First-principles data

At the ωB97M-V//ωB97X-D3(BJ) level, gaseous MnI⁺ (cation of: manganese monoiodide) shows a spin multiplicity of the ground state of 6.

According to PBEsol on HSE06 geometries, In-site Ca (Ca(In)) in bixbyite In₂O₃ (charge +1, spin 1, on the In site with 6 O at a mean 2.18 Å, about Ci symmetry, nucleus: In with 6 O at 2.11 to 2.24 Å, 2.23 Å from the atom with the most spin, mean of 2 alike) (remark: a lower, rearranged state exists) has a ¹¹⁵In nuclear quadrupole coupling constant of 148 MHz and a Voronoi atomic spin population ρ of -0.004 electrons.

At the r2SCAN with HSE06 band edges level, Si-site Sb (Sb(Si)) in alpha-Si₃N₄ [P31c] (at the 6c position, 4 × N at ⟨d⟩ = 1.74 Å, under the growth limit most favourable to the dopant (Δμ_Sb = 0 eV, Δμ_Si = -1.6 eV, zero = pure element)) (remark: an unsure finite-size correction; not checked against measurements) shows a formation energy in the -3 charge state with the Fermi level at the valence band maximum of 19.30 eV.

At the HSE06-D3(BJ)//r2SCAN+rVV10 level, the reaction Ni* + 2 Cl* + 2 Htfac(g) → Ni vacancy + Ni(tfac)2(g) + 2 HCl(g) (tfac = trifluoroacetylacetonate) at a top Ni atom (originally bonded to 5 Cl) on NiCl2(10-14) (1.44 nm² cell) (remark: r2SCAN+rVV10 missed its lab check on which materials etch; another spin state is close in energy) shows an overall reaction energy per removed atom of 2.94 eV.

According to transition-state theory on optB88-vdW//r2SCAN+rVV10 (no better than guessing on published processes), the initial uptake of MoF6 after the inhibitor bis(dimethylamino)dimethylsilane (100 Pa; a layer with a one-molecule gap in each cell wherever it stays) on bare W(110) vs. amorphous Si₃N₄, NH₂ and NH densities 4.3 and 4.3 nm⁻² (precursor partial pressure 10 Pa) (remark: r2SCAN+rVV10 missed its lab check on sticking probabilities; first steps on ideal surfaces, not a film's selectivity; one patch of a glass that a learned potential made; the slab has a lower form; this approach missed its lab check on selectivity; uptake on W(110) may be too high) has a log10 of the uptake rate ratio of W(110) to Si₃N₄ at 250 °C of 0.5 and a log10 of the uptake rate ratio of W(110) to Si₃N₄ at 400 °C of 1.8.

At the r2SCAN with semicore states level, an O atom (bonded to 3 Ga at 1.87 to 1.93 Å) (the lower in coupling of 2 such) in amorphous Ga-Zn oxide (Ga:Zn = 2:1) (defect-free, quenched sample 1) (remark: such values missed their lab check; a learned potential made the glass) shows a nuclear quadrupole coupling constant C_Q of ¹⁷O of 5.57 MHz.

At the CCSD(T)//ωB97X-D3(BJ) level, bond scission in a free GaH(OH)₂ molecule to form GaH(OH) and OH (remark: not checked against measurements) shows a bond dissociation energy D_0 of 4.57 eV.

At the ωB97M-V//ωB97X-D3(BJ) level, the gas-phase dissociation MeN=CH2⁺ → CH2NCH2 + H⁺ (parent molecule: N-methylmethanimine) (remark: not checked against measurements) shows a dissociation energy D_0 of 8.18 eV.

According to rev-vdW-DF2, the reaction Ta(cyclo[CCHCHCHCH])(CO)4* → Ta(CO)4* + cyclo[CCHCHCHCH]* on Al-terminated Al3Ta(110) (remark: this method puts whole depositions too far uphill) has a ΔE_rxn (species adsorbed separately) of 0.06 eV.

According to HSE06-D3//r2SCAN+rVV10, 2,2,6,6-tetramethyl-3,5-heptanedione (enol) adsorbed on amorphous HfO2 with 6.7 OH per nm² (associative (non-dissociative) adsorption at 0.42 nm⁻²) (remark: not checked against measurements; one small patch, and a learned potential made the glass) has an adsorption energy (negative if bound) of -1.77 eV.

At the ωB97M-V//ωB97X-D3(BJ) level, the gas-phase abstraction Ru(C2H5)Cp(CO)2 + Cl → Ru(C2H4)Cp(CO)2 + HCl (remark: this method missed its lab check on transition metals' reaction enthalpies) shows a ΔH_rxn at 298 K of -48.3 kJ/mol, a reaction free energy ΔG at 100 °C and 1 bar of -61.2 kJ/mol, a reaction free energy ΔG at 200 °C and 1 bar of -65.0 kJ/mol, a reaction free energy ΔG at 300 °C and 1 bar of -68.8 kJ/mol and a reaction free energy ΔG at 400 °C and 1 bar of -72.8 kJ/mol.

At the HSE06 (partly with r2SCAN force constants) + T-matrix and Boltzmann transport level, Si-site As (As(Si)) in 4H-SiC (4H, Si(k) site, q = +1, defect concentration 1×10²⁰ cm⁻³, free-carrier scattering neglected) (remark: the same calculation in r2SCAN missed its lab check on dopants that give free carriers; the defect's scattering is probably a little low) shows an average rate of phonon scattering by defects at 2 THz of 0.23 ns⁻¹, an average rate of phonon scattering by defects at 3 THz of 1.4 ns⁻¹, an average rate of phonon scattering by defects at 4 THz of 6.0 ns⁻¹, an average rate of phonon scattering by defects at 6 THz of 96 ns⁻¹, an average rate of phonon scattering by defects at 8 THz of 120 ns⁻¹ and an average rate of phonon scattering by defects at 12 THz of 51 ns⁻¹.

According to ωB97X-D3(BJ), gaseous Si(OMe)2(OtBu)⁻ (singlet, anion of: (tert-butoxo)dimethoxosilicon) has a Si Hirshfeld charge of 0.04 e, a stockholder (Hirshfeld) charge per MeO ligand of -0.33 e and a Hirshfeld charge on the tert-butoxide ligand of -0.38 e.

At the B2GP-PLYP-D3(BJ)//ωB97X-D3(BJ) level, the gas-phase ion-pair formation e⁻ + InEt2(hmds) → InEt2⁺ + hmds⁻ + e⁻ (hmds: bis(trimethylsilyl)amido) (remark: not checked against measurements) shows a thermochemical onset at 0 K of 6.82 eV.

According to a mean-field microkinetic model on rev-vdW-DF2 (worse than guessing on published processes), thermal ALD of Mo on Mo(110) from MoO2I2, then CH3CH2OH (doses: 10 Pa for 2 s then 100 Pa for 10 s, with 5 s purges) (remark: this model missed its lab check; saturation is unsure, as dense layers rebuild the surface; no growth of Mo; that may be false, as this functional puts deposition too far uphill; not yet steady) has a net growth per cycle of molybdenum at a deposition temperature of 200 °C of 0.0070 atoms/nm².

At the r2SCAN+rVV10 level, Hf₀.₅Zr₀.₅O₂:Gd (Pca2₁, 6.25% cation-site substitution, 1.56% of O sites vacant for charge balance) (uniform cation-plane-crossing switching path through Pbcm (oxygen crosses), (001) film, ε_biax = +3%, one quasirandom Hf₁₅Zr₁₅Gd₂O₆₃ cell) (remark: 4f levels left out) shows a transition-state cell volume normalized per cation site of 34.16 Å^3 and a computed band gap (at the transition state) of 3.42 eV.

At the r2SCAN with HSE06 band edges level, Si-site Ti (Ti(Si)) in sinoite (Si₂ON₂) (remark: such peaks were too low in GaN; this method missed its lab check on levels) shows an emission peak energy for radiative hole capture in charge state -1 of 3.73 eV.

According to rev-vdW-DF2, adsorbed SiH₂ on Si-terminated Mo₃Si(110) has a minimum Si-Si bond length between adsorbate and surface of 2.36 Å, a shortest Si-Mo distance (adsorbate Si, surface Mo) of 2.46 Å, a shortest H-Mo distance (adsorbate H, surface Mo) of 1.84 Å and a maximum Si-H bond length within the adsorbate of 1.70 Å.

At the scalar-relativistic r2SCAN level, an isolated neutral Ba–Pt atom pair (lowest state found, E(AB) − E(A) − E(B)) (remark: not checked against measurements; lacks spin-orbit coupling, which matters here) shows an E_int at R = 2 Å of -2.684 eV and an E_int at R = 2.2 Å of -4.718 eV.

At the r2SCAN+rVV10 level, antipolar Pbca-HfO₂ with 6.25% of the host cations replaced by aluminum and 1.56% of the oxygen sites left vacant to compensate (in-plane cell vectors of the polar phase's (001) plane scaled by +3% biaxial strain, own orientation of lowest energy, one special quasi-random Hf₃₀Al₂O₆₃ cell) shows an effective number of nearest neighbors of Al of 4.8, a mean Al bond length of 1.921 Å, an effective number of nearest neighbors of Hf of 6.6, a mean Hf bond length of 2.146 Å, an effective number of nearest neighbors of O of 3.3 and a mean O bond length of 2.129 Å.

At the ωB97M-V//ωB97X-D3(BJ) level, the gas-phase dissociation MgEt2⁺ → MgEt + C2H5⁺ (remark: not checked against measurements) shows a dissociation energy D_0 of 2.80 eV.

At the PBE0-D3(BJ)//ωB97X-D3(BJ) level, the gas-phase dissociative ionization e⁻ + IrCp(CO)(NMe3) → IrCp(NMe3) + CO⁺ + 2 e⁻ (remark: not checked against measurements) shows a thermochemical onset at 0 K of 17.01 eV.

At the RPBE on rescaled r2SCAN geometries level, a free-standing (100) slab, 1.16 nm thick, of Ir [Fm3̄m] (6 monolayers, 300 K, transport along [001]) (remark: not checked against measurements) shows a Sharvin conductance per unit width of 25.8 G₀/nm, a ballistic conductance per unit cross-sectional area of 1.71 ×10¹⁵ S/m², an area-normalized ballistic conductance relative to bulk of 0.852 and a conductivity normalised by its bulk value at the same constant τ of 0.679.

At the rev-vdW-DF2//r2SCAN+rVV10 level, SiH2(NHtBu)2 adsorbed on Si(111), with one H on each top Si atom (associative (non-dissociative) adsorption at 0.65 nm⁻²) (remark: not checked against measurements) shows an adsorption energy (negative if bound) of -0.46 eV.